crystal, system, functional, remark, result
the gas-phase reaction SnI4 + NH3 → SnI3(NH2) + HI, -, r²SCAN-D4//PBE0-D3(BJ), not checked against measurements, "molar enthalpy of reaction, Δ_rH_m, at 298 K 99.5 kJ mol⁻¹"
the gas-phase reaction Ta(NtBu)H(NMe2)2 → Ta(NtBu)(NMe2) + HNMe2, -, PBE0-D3(BJ), not checked against measurements, "molar enthalpy of reaction, Δ_rH_m, at 298 K 337.4 kJ mol⁻¹; ΔS of reaction at T = 298 K and p = 1 bar 169 J/(mol K)"
the gas-phase reaction Hdmap → CH3C(CH2)OH + HN(CH3)2, Hdmap: 1-dimethylamino-2-propanol, optB88-vdW//PBE0-D3(BJ), not checked against measurements, 298 K enthalpy of reaction 57.8 kJ mol⁻¹
gas-phase reaction WCp2H2 + NH3 → WCpH2(NH2) + CpH, -, CCSD(T)//PBE0-D3(BJ), not checked against measurements, "molar enthalpy of reaction, Δ_rH_m, at 298 K 205.0 kJ mol⁻¹"
the gas-phase reaction LiCp + H2O → Li(OH) + CpH, -, r²SCAN-D4//PBE0-D3(BJ), not checked against measurements, "molar enthalpy of reaction, Δ_rH_m, at 298 K 86.8 kJ mol⁻¹"
gas-phase abstraction Co(tmeda)Cl2 + H → Co(CH3N(CH2)CH2CH2N(CH3)CH3)Cl2 + H2, tmeda: tetramethylethylenediamine, ωB97M-V//ωB97X-D3(BJ), this method missed its lab check on transition metals' reaction enthalpies; spin-contaminated, H(products) − H(reactants) at 298 K -66.3 kJ mol⁻¹; Gibbs free energy of the products relative to the reactants at 100 °C and 1 bar -70.1 kJ mol⁻¹; Gibbs free energy of the products relative to the reactants at 200 °C and 1 bar -71.3 kJ mol⁻¹; Gibbs free energy of the products relative to the reactants at 300 °C and 1 bar -72.7 kJ mol⁻¹; Gibbs free energy of the products relative to the reactants at 400 °C and 1 bar -74.1 kJ mol⁻¹
the gas-phase oxidative addition RhCl(PF3)2 + H2 → RhH2Cl(PF3)2, -, PW6B95-D3(BJ)//ωB97X-D3(BJ), the same calculation in ωB97M-V missed its lab check on transition metals' reaction enthalpies, H(products) − H(reactants) at 298 K -24.8 kJ mol⁻¹
the gas-phase reaction SiH4 + H2S → SiH3(SH) + H2, -, r²SCAN-D4//PBE0-D3(BJ), not checked against measurements, "molar enthalpy of reaction, Δ_rH_m, at 298 K -41.3 kJ mol⁻¹"
the gas-phase reaction MoCl5 + H2O → MoCl4(OH) + HCl, -, ωB97M-V//PBE0-D3(BJ), not checked against measurements, "molar enthalpy of reaction, Δ_rH_m, at 298 K -8.2 kJ mol⁻¹; ΔGr at 298 K and 1 bar -11 kJ mol⁻¹; ΔGr at 500 K and 1 bar -14 kJ mol⁻¹; ΔGr at 700 K and 1 bar -16 kJ mol⁻¹"
reaction SiH(CH3)3(g) + SiH4(g) → CH3Si(CH3)2SiH3(g) + H2(g), -, ωB97M-V//ωB97X-D3(BJ), not checked against measurements, H(products) − H(reactants) at 298 K 21.2 kJ mol⁻¹; Gibbs free energy of the products relative to the reactants at 100 °C and 1 bar 26.7 kJ mol⁻¹; Gibbs free energy of the products relative to the reactants at 200 °C and 1 bar 27.9 kJ mol⁻¹; Gibbs free energy of the products relative to the reactants at 300 °C and 1 bar 28.7 kJ mol⁻¹; Gibbs free energy of the products relative to the reactants at 400 °C and 1 bar 29.3 kJ mol⁻¹
gas-phase reaction CHCCCH → CHCCC + H, -, RPBE//PBE0-D3(BJ), -, 298 K enthalpy of reaction 506.1 kJ mol⁻¹
homogeneous gas reaction SiH2Cl2 + CH3 → SiH2Cl + CH3Cl (abstraction route), -, r²SCAN-D4//ωB97X-D3(BJ), -, H(products) − H(reactants) at 298 K 115.8 kJ mol⁻¹
gas-phase addition reaction of WO2Cl2 with Si2H6 giving WO(SiH3O)(SiH3)Cl2, -, ωB97M-V//ωB97X-D3(BJ), not checked against measurements, H(products) − H(reactants) at 298 K -76.1 kJ mol⁻¹; Gibbs free energy of the products relative to the reactants at 100 °C and 1 bar -19.1 kJ mol⁻¹; Gibbs free energy of the products relative to the reactants at 200 °C and 1 bar -3.0 kJ mol⁻¹; Gibbs free energy of the products relative to the reactants at 300 °C and 1 bar 13.2 kJ mol⁻¹; Gibbs free energy of the products relative to the reactants at 400 °C and 1 bar 29.2 kJ mol⁻¹
gas-phase oxidative addition Ir(EtCp) + HI → IrH(EtCp)I, -, CCSD(T)//ωB97X-D3(BJ), the same calculation in ωB97M-V missed its lab check on transition metals' reaction enthalpies; strong spin-orbit coupling is left out, H(products) − H(reactants) at 298 K -405.1 kJ mol⁻¹
gas-phase reaction BH2N(CH3)2 → BN(CH3)2 + H2, -, PBE0-D3(BJ), not checked against measurements, "298 K enthalpy of reaction 322.0 kJ mol⁻¹; molar reaction entropy at 298 K, 1 bar 130 J/(mol K)"
gas-phase reaction AlMe2Et → AlHMe2 + C2H4, -, r²SCAN-D4//PBE0-D3(BJ), not checked against measurements, "molar enthalpy of reaction, Δ_rH_m, at 298 K 126.8 kJ mol⁻¹"
gas-phase reaction HfCl4 + H2O → HfCl3(OH) + HCl, -, PBE0-D3(BJ), not checked against measurements, "molar enthalpy of reaction, Δ_rH_m, at 298 K 16.1 kJ mol⁻¹; ΔS of reaction at T = 298 K and p = 1 bar 18 J/(mol K)"
gas-phase reaction Ti(CH3)Cl3 → Ti(CH3)Cl2 + Cl, -, CCSD(T)//PBE0-D3(BJ), not checked against measurements, 298 K enthalpy of reaction 413.5 kJ mol⁻¹
the gas-phase abstraction Zn(C2H5)2 + Cl → Zn(C2H4)(C2H5) + HCl, -, r²SCAN-D4//ωB97X-D3(BJ), -, H(products) − H(reactants) at 298 K -60.4 kJ mol⁻¹
reaction SiF4(g) + SiH4(g) → SiH3SiF3(g) + HF(g), -, CCSD(T)//ωB97X-D3(BJ), not checked against measurements, H(products) − H(reactants) at 298 K 160.8 kJ mol⁻¹
exchange reaction SiCl(CH3)3(g) + AlCl3(g) → SiCl2(CH3)2(g) + Al(CH3)Cl2(g), -, ωB97M-V//ωB97X-D3(BJ), not checked against measurements, H(products) − H(reactants) at 298 K 37.5 kJ mol⁻¹; Gibbs free energy of the products relative to the reactants at 100 °C and 1 bar 30.1 kJ mol⁻¹; Gibbs free energy of the products relative to the reactants at 200 °C and 1 bar 28.4 kJ mol⁻¹; Gibbs free energy of the products relative to the reactants at 300 °C and 1 bar 26.8 kJ mol⁻¹; Gibbs free energy of the products relative to the reactants at 400 °C and 1 bar 25.2 kJ mol⁻¹
gas-phase reaction SiEt4 + HF → SiEt3F + C2H6, -, PBE0-D3(BJ), -, "molar enthalpy of reaction, Δ_rH_m, at 298 K -143.1 kJ mol⁻¹; ΔS of reaction at T = 298 K and p = 1 bar 23 J/(mol K)"
the gas-phase reaction AsMe3 + H2O → AsMe2(OH) + CH4, -, CCSD(T)//PBE0-D3(BJ), not checked against measurements, "molar enthalpy of reaction, Δ_rH_m, at 298 K -21.4 kJ mol⁻¹"
gas-phase reaction GeH3(NHtBu) → GeH3(NH2) + Me2C=CH2, -, ωB97M(2)//PBE0-D3(BJ), not checked against measurements, "molar enthalpy of reaction, Δ_rH_m, at 298 K 65.7 kJ mol⁻¹"
the gas-phase reaction SiMe3(tBu) → SiHMe3 + Me2C=CH2, -, CCSD(T)//PBE0-D3(BJ), not checked against measurements, "molar enthalpy of reaction, Δ_rH_m, at 298 K 102.8 kJ mol⁻¹"
the gas-phase reaction AlEt2Cl + NH3 → AlEtCl(NH2) + C2H6, -, r²SCAN-D4//PBE0-D3(BJ), not checked against measurements, "molar enthalpy of reaction, Δ_rH_m, at 298 K -105.7 kJ mol⁻¹"
gas-phase silylation ScCp3 + SiH4 → Sc(SiH3)Cp2 + CpH, -, PW6B95-D3(BJ)//ωB97X-D3(BJ), not checked against measurements, H(products) − H(reactants) at 298 K 112.3 kJ mol⁻¹
the gas-phase reaction CdMe2 + H2O → CdMe(OH) + CH4, -, ωB97M(2)//PBE0-D3(BJ), not checked against measurements, "molar enthalpy of reaction, Δ_rH_m, at 298 K -45.4 kJ mol⁻¹"
gas-phase reaction Si(CH3)2(N(CH3)2)2 + Si(CH3)(OSiH3)3 → Si(CH3)3(N(CH3)2) + Si(OSiH3)3(N(CH3)2), second reactant: a molecular model of a methyl; surface modeled: a low-k organosilicate, PW6B95-D3(BJ)//ωB97X-D3(BJ), not checked against measurements, H(products) − H(reactants) at 298 K 7.0 kJ mol⁻¹
the gas-phase reaction Nb(CH3O)5 → Nb(CH3O)4 + CH3O, -, ωB97M-V//PBE0-D3(BJ), not checked against measurements, 298 K enthalpy of reaction 366.8 kJ mol⁻¹
the gas-phase silylation MoCl5 + SiH2Cl2 → Mo(SiHCl2)Cl4 + HCl, -, PW6B95-D3(BJ)//ωB97X-D3(BJ), not checked against measurements, H(products) − H(reactants) at 298 K 25.0 kJ mol⁻¹
gas-phase reaction Si(OiPr)4 + H2S → Si(OiPr)3(SH) + iPrOH, -, r²SCAN-D4//PBE0-D3(BJ), not checked against measurements, "molar enthalpy of reaction, Δ_rH_m, at 298 K 58.6 kJ mol⁻¹"